Within r2SCAN meta-GGA, Hf2 Mn1 Re3 (space group No. 194) is found to have a bulk modulus of 228 GPa.
Within r2SCAN meta-GGA, As1 O3 Pr1 (space group No. 11) is found to have a density of 6.34 g/cm³ and an energy above competing phases of -38 meV/atom.
Within vdW-DF-cx, NbTe3 (space group P21/m) is found to have a density of 7.47 g/cm³, an energy above competing phases of 65 meV/atom and a states at Fermi level of 0.43 per eV per atom.
Within r2SCAN+rVV10, the Cd1 Cs1 La1 Te3 (010) surface (space group No. 63) is found to have an ionization potential of 3.35 eV.
Cu4 P2 Y1 (space group No. 136) was studied in r2SCAN meta-GGA, where its formation energy equals -0.60 eV per atom.
the Al18 Mn8 Mo1 Ni9 (10-1) surface (space group No. 12) was studied in r2SCAN meta-GGA, where its surface energy equals 1.95 J/m².
ordered Mg0.5Cd0.5Se (space group No. 115) was studied in r2SCAN+rVV10, without spin-orbit coupling, averaged at 300 K, over all directions, where its mean hole mass equals 0.98 mₑ.
Within r2SCAN meta-GGA, N4 Ti1 Y4 (space group No. 166) is found to have a bulk modulus of 125 GPa.
Within r2SCAN meta-GGA, K2 O4 Sr1 Zn2 (space group No. 12) is found to have a formation energy of -1.86 eV per atom.
C1 Sb31 Si16 Zn16 (space group No. 5) was studied in HSEsol, where its density equals 5.25 g/cm³ and its energy above competing phases equals 85 meV/atom.
Within r2SCAN meta-GGA, F at an interstitial site (F_i) in La3 Ni4 O2 P4 (space group No. 139) is found to have a volume that one added F atom takes up of 19.4 Å³ and a change of the cell's net moment with one F atom added of 0.00 μB.
Within r2SCAN+rVV10, Cr2TcSe4 (space group C2/m) (remark: the magnetic order is undecided) is found to have a largest atomic moment of 3.00 μB, a magnetisation of 0.44 T, a size of the spin polarisation at Fermi level of 79 % and a lead of parallel spins over the best other order of 1 meV per magnetic atom.